Simulation summary

- am-Ta40W35Si25, without spin, neighbours within 0.45 Å of the summed covalent radii: r²SCAN (remark: a learned potential made the glass) average coordination number of W by Si 2.53, average coordination number of W by Ta 6.26, average number of W neighbors around W 4.27